DFT results

WSTe, neutral antisite Te on the W sublattice (TeW) (12-fold site) in a sheet, 36 atoms/cell
functional: r²SCAN-L
E_vac − E_VBM: 4.75 eV

CdHg4S5 [Cm], (010) surface, 8.3 Å film
functional: DFT (LDA)
E_vac − E_VBM: 5.85 eV

Cd5STe4 [Imm2], (100) surface, 4.5 Å film
functional: DFT (r2SCAN)
E_vac − E_VBM: 5.75 eV

ordered PtS1.5Se0.5 [P2/m, monoclinic], two-dimensional crystal, 1L nanosheet
functional: rMS-RPBEl
E_vac − E_VBM: 6.01 eV